First-principles data

formula	system	theory	remark	result
gas-phase reaction RuCl2(CO)3 → RuCl(CO)3 + Cl	-	PBE0-D3(BJ)	not checked against measurements	298 K enthalpy of reaction 291.7 kJ mol⁻¹; ΔrS at 298 K, 1 bar 138 J/(mol K)
gas-phase reaction SiI2 → SiI + I	-	r2SCAN-D4//PBE0-D3(BJ)	-	298 K enthalpy of reaction 270.0 kJ mol⁻¹
the gas-phase oxidative addition Co(CO)3 + HI → CoHI(CO)3	-	CCSD(T)//ωB97X-D3(BJ)	the same calculation in ωB97M-V missed its lab check on transition metals' reaction enthalpies; a large T1 diagnostic; the path may end in a higher isomer of the product	H(products) − H(reactants) at 298 K -121.9 kJ mol⁻¹
gas-phase reaction Al(CH3CH(CH2)CH3)2(CH3) → Al(CH3CH(CH2)CH3)2 + CH3	-	rev-vdW-DF2//PBE0-D3(BJ)	not checked against measurements	298 K enthalpy of reaction 329.0 kJ mol⁻¹
gas-phase reaction Hf(iPr)Cl3 → HfHCl3 + propene	-	r2SCAN-D4//PBE0-D3(BJ)	not checked against measurements	molar enthalpy of reaction, Δ_rH_m, at 298 K 129.7 kJ mol⁻¹
gas-phase reaction Hf(CH3O)3Cp + Si(NH2)4 → Hf(NHSi(NH2)3)(CH3O)2Cp + CH3OH	second reactant: a molecular model of an amino group; surface modeled: silicon nitride	PW6B95-D3(BJ)//ωB97X-D3(BJ)	not checked against measurements; the new group bends back onto the metal, which a surface may not allow	H(products) − H(reactants) at 298 K 27.3 kJ mol⁻¹
gas-phase reaction PH2(iPr) → PH3 + propene	-	r2SCAN-D4//PBE0-D3(BJ)	not checked against measurements	molar enthalpy of reaction, Δ_rH_m, at 298 K 93.0 kJ mol⁻¹
ligand-exchange reaction Rh(CH2CHCH2)3(g) + SiH3N(CH3)2(g) → Rh(CH2CHCH2)2(N(CH3)2)(g) + SiH3CH2CHCH2(g)	-	r2SCAN-D4//ωB97X-D3(BJ)	not checked against measurements	H(products) − H(reactants) at 298 K 112.2 kJ mol⁻¹
gas-phase reaction La(OiPr)3 → LaH(OiPr)2 + Me2CO	-	r2SCAN-D4//PBE0-D3(BJ)	not checked against measurements	molar enthalpy of reaction, Δ_rH_m, at 298 K 232.1 kJ mol⁻¹
the gas-phase ligand exchange Ir(acac)(CO)2 + AlI3 → IrI(CO)2 + Al(acac)I2	acac: acetylacetonate	r2SCAN-D4//ωB97X-D3(BJ)	not checked against measurements	H(products) − H(reactants) at 298 K -73.3 kJ mol⁻¹
gas-phase reaction SiH3OCH(CH3)2 → SiHOCH(CH3)2 + H2	-	CCSD(T)//PBE0-D3(BJ)	not checked against measurements	298 K enthalpy of reaction 176.6 kJ mol⁻¹
gas-phase reaction AlH(CH3)F → Al(CH2)F + H2	-	PBE0-D3(BJ)	not checked against measurements	298 K enthalpy of reaction 312.2 kJ mol⁻¹; ΔrS at 298 K, 1 bar 118 J/(mol K)
gas-phase ligand exchange Cu(acac)2 + AlCl3 → Cu(acac)Cl + Al(acac)Cl2	acac: acetylacetonate	r2SCAN-D4//ωB97X-D3(BJ)	not checked against measurements	H(products) − H(reactants) at 298 K -121.3 kJ mol⁻¹
gas-phase reaction Al(nPr)3 → AlH(nPr)2 + propene	-	ωB97M(2)//PBE0-D3(BJ)	not checked against measurements	molar enthalpy of reaction, Δ_rH_m, at 298 K 112.7 kJ mol⁻¹
gas-phase formation of Al(SiH3)F2 and HF from AlF3 and SiH4 by silylation	-	ωB97M-V//ωB97X-D3(BJ)	not checked against measurements	H(products) − H(reactants) at 298 K 165.7 kJ mol⁻¹; Gibbs free energy change for the reaction at 100 °C and 1 bar 156.8 kJ mol⁻¹; Gibbs free energy change for the reaction at 200 °C and 1 bar 154.5 kJ mol⁻¹; Gibbs free energy change for the reaction at 300 °C and 1 bar 152.1 kJ mol⁻¹; Gibbs free energy change for the reaction at 400 °C and 1 bar 149.6 kJ mol⁻¹
the gas-phase silylation AlH(CH3)2 + SiHCl3 → AlH(SiCl3)(CH3) + CH4	-	ωB97M-V//ωB97X-D3(BJ)	not checked against measurements	H(products) − H(reactants) at 298 K -5.3 kJ mol⁻¹; Gibbs free energy change for the reaction at 100 °C and 1 bar 1.3 kJ mol⁻¹; Gibbs free energy change for the reaction at 200 °C and 1 bar 3.8 kJ mol⁻¹; Gibbs free energy change for the reaction at 300 °C and 1 bar 6.4 kJ mol⁻¹; Gibbs free energy change for the reaction at 400 °C and 1 bar 9.2 kJ mol⁻¹
gas-phase reaction HfCpCl3 + Si(NH2)(OSiH3)3 → Hf(NH2)Cl3 + Si(OSiH3)3(cyclo[CHCHCHCHCH])	second reactant: a molecular model of an amino group on oxide; surface modeled: silicon oxynitride	PBE0-D3(BJ)//ωB97X-D3(BJ)	not checked against measurements	H(products) − H(reactants) at 298 K 129.6 kJ mol⁻¹
gas-phase reaction Rh(hfac)(CO)2 → Rh(CO)2 + hfac	hfac: hexafluoroacetylacetonate	RPBE//PBE0-D3(BJ)	not checked against measurements	298 K enthalpy of reaction 364.4 kJ mol⁻¹
gas-phase silylation Ir(acac)(CO)2 + Si2H6 → Ir(SiH3)(CO)2 + SiH3OC(CH3)(CHC(CH3)(O))	acac: acetylacetonate	PBE0-D3(BJ)//ωB97X-D3(BJ)	not checked against measurements	H(products) − H(reactants) at 298 K 97.2 kJ mol⁻¹
gas-phase reaction CH3C(O)NCH2 → CH3CO + CH2N	-	PBE0-D3(BJ)	not checked against measurements	298 K enthalpy of reaction 304.3 kJ mol⁻¹; ΔrS at 298 K, 1 bar 172 J/(mol K)
gas-phase reaction Ti(CH3)2Cp2 → Ti(CH2)Cp2 + CH4	-	rev-vdW-DF2//PBE0-D3(BJ)	not checked against measurements	298 K enthalpy of reaction 81.0 kJ mol⁻¹
gas-phase reaction Al(CH3)Cl2 → AlCl2 + CH3	-	CCSD(T)//PBE0-D3(BJ)	not checked against measurements	298 K enthalpy of reaction 348.4 kJ mol⁻¹
gas-phase formation of Ir(NH2NH)(CO)3 and CH3CHCH2 from Ir(CH2CHCH2)(CO)3 and N2H4 by protonolysis	-	PW6B95-D3(BJ)//ωB97X-D3(BJ)	the same calculation in ωB97M-V missed its lab check on transition metals' reaction enthalpies	H(products) − H(reactants) at 298 K 17.3 kJ mol⁻¹
gas-phase reaction Zn(N(CH3)2)(C2H5) → ZnH(N(CH3)2) + C2H4	-	optB88-vdW//PBE0-D3(BJ)	not checked against measurements	298 K enthalpy of reaction 94.2 kJ mol⁻¹
gas-phase silylation SiH(N(CH3)2)3 + SiH4 → CH3N(CH3)SiH(SiH3)N(CH3)CH3 + HN(CH3)2	-	ωB97M-V//ωB97X-D3(BJ)	not checked against measurements	H(products) − H(reactants) at 298 K 89.5 kJ mol⁻¹; Gibbs free energy change for the reaction at 100 °C and 1 bar 70.9 kJ mol⁻¹; Gibbs free energy change for the reaction at 200 °C and 1 bar 65.8 kJ mol⁻¹; Gibbs free energy change for the reaction at 300 °C and 1 bar 60.8 kJ mol⁻¹; Gibbs free energy change for the reaction at 400 °C and 1 bar 55.7 kJ mol⁻¹
the gas-phase reaction CH3CH2SH + Si(O)(OSiH3)3 → CH2CH2SH + Si(OH)(OSiH3)3	second reactant: a molecular model of a non-bridging oxygen, which is an Si-O radical; surface modeled: silica	PBE0-D3(BJ)//ωB97X-D3(BJ)	not checked against measurements	H(products) − H(reactants) at 298 K -88.2 kJ mol⁻¹
gas-phase reaction HfMe4 + HF → HfMe3F + CH4	-	ωB97M-V//PBE0-D3(BJ)	-	molar enthalpy of reaction, Δ_rH_m, at 298 K -237.4 kJ mol⁻¹; reaction Gibbs free energy at 298 K and 1 bar -237 kJ mol⁻¹; reaction Gibbs free energy at 500 K and 1 bar -237 kJ mol⁻¹; reaction Gibbs free energy at 700 K and 1 bar -236 kJ mol⁻¹
gas-phase ligand exchange Cu(Me-amd) + AlCl3 → CuCl + Al(Me-amd)Cl2	Me-amd: N,N'-dimethylacetamidinate	PW6B95-D3(BJ)//ωB97X-D3(BJ)	not checked against measurements	H(products) − H(reactants) at 298 K -146.0 kJ mol⁻¹
the gas-phase reaction WCl5 + cyclo[OSiH2OSiH2] → W(OSiH2OSiH2Cl)Cl4	second reactant: a molecular model of a siloxane ring of two Si; surface modeled: silica	PBE0-D3(BJ)//ωB97X-D3(BJ)	not checked against measurements; strong spin-orbit coupling is left out	H(products) − H(reactants) at 298 K -160.5 kJ mol⁻¹
the gas-phase reaction BMe2(NHMe) → BHMe2 + HN=CH2	-	ωB97M(2)//PBE0-D3(BJ)	not checked against measurements	molar enthalpy of reaction, Δ_rH_m, at 298 K 246.7 kJ mol⁻¹
the gas-phase reaction ScCp3 → ScCp2 + Cp	-	PBE0-D3(BJ)	not checked against measurements	298 K enthalpy of reaction 289.0 kJ mol⁻¹; ΔrS at 298 K, 1 bar 241 J/(mol K)
the gas-phase reaction TiBr4 + NH3 → TiBr3(NH2) + HBr	-	CCSD(T)//PBE0-D3(BJ)	not checked against measurements	molar enthalpy of reaction, Δ_rH_m, at 298 K 62.4 kJ mol⁻¹